Computed values

When K vacancy in K5AuP2 in P63/mmc (site 4f at 1/3 2/3 0.05, in the growth that favours it most) is calculated with r2SCAN+rVV10 with HSE06 band edges (remark: further charges may be stable), the charge-state -1 formation energy (EF at the VB maximum) is 1.10 eV. When a random alloy of V1.5Cr1.5S4 in C2/m is calculated with r2SCAN meta-GGA, the mixing energy per atom (ΔE_mix) is 10.5 meV per atom, the enthalpic interaction parameter is 0.098 eV per shared site, the net spin magnetization is 0.00 μB per atom, the mass density is 4.04 g/cm3 and the relative volume of mixing ΔV_mix/V_Vegard is -0.5 %. When trigonal CaMn8S16 in P-3m1 is calculated with r2SCAN+rVV10, the cell volume per atom is 19 A^3/atom. We ran r2SCAN meta-GGA on a (101)-oriented surface of CaFe2O4-type strontium indium oxide (top layer O (out of InO), then O, In (out of InO) and Sr, from the bulk band edges) and found that its CBM depth below vacuum is 4.3 eV. When Li on the Zn site in rhombohedral ZnInGaO4 (IGZO) in R3m is calculated with r2SCAN with HSE06 band edges, the zero-phonon energy for electron capture at a centre of charge 0 is 2.20 eV, the reorganisation energy λ for electron capture by a centre of charge 0 is 0.85 eV, the mean phonon energy ħω for electron capture at q = 0 is 50 meV, the lower bound to the Huang-Rhys S factor for electron capture at a centre in charge state 0 is 16.9, the classical electron capture barrier ΔEb (initial charge 0) is 0.53 eV and the PL peak position for radiative electron capture by the 0 charge state is 1.35 eV. We ran r2SCAN meta-GGA on the neutral Rh vacancy in NiAs-type RhBi (rhodium-rich environment) and found that its formation energy E_f is 0.2 eV. When a (001)-oriented surface of tetragonal Sr2Rh4GaSb3 in P-4m2 (top layer Sr, then Rh and, on the other side, top layer Sb, then 2 Rh) is calculated with r2SCAN meta-GGA, the average surface energy of the two slab faces is 1.01 J/m² and the half the trace of the mean surface stress tensor (tensile positive) is 0.8 N/m. When interstitial H in R-Nb2O5 in C2/m (in the growth that favours it most) is calculated with r2SCAN with HSE06 band edges (remark: further charges may be stable), the charge-state +1 formation energy (EF at the VB maximum) is -2.50 eV and the charge-state -1 formation energy (EF at the VB maximum) is 4.58 eV. When the (110) surface of Co5Ga in C2/m (ending in Co over Co, Co, Co and Co) is calculated with r2SCAN meta-GGA, the work function is 4.5 eV. We ran r2SCAN with HSE06 band edges on a Ta-on-Mg antisite defect in trigonal Ba3MgTa2O9 (barium magnesium tantalum oxide) in P-3m1 (at the allowed chemical potentials that minimize its formation energy) (remark: further charges may be stable) and found that its E_form (EF at midgap) is -4.45 eV. When a neutral Hf vacancy in Ba4HfO6 in R-3c (Hf-rich) is calculated with r2SCAN meta-GGA, the formation energy E_f is 14.1 eV. When the S vacancy in rhombohedral ZnInPS in R3m is calculated with DD-RSH-CAM (remark: further charges may be stable), the transition level ε(0/+2) measured from the VBM is 0.77 eV and the transition level ε(0/+2) measured down from the CBM is 1.18 eV.